First-principles data

[r²SCAN on HSE06 geometries] rock-salt MgO, Ti dopant on a Mg site paired with an O monovacancy (Ti_Mg–V_O), charge +1, spin 1/2, about C2v symmetry, nucleus: Mg with 5 O at 2.06 to 2.10 Å, 4.23 Å from the atom with the most spin: quadrupole coupling eQVzz/h of ²⁵Mg = 3.28 MHz, net spin on the atom (in its Voronoi cell) = -0.021 electrons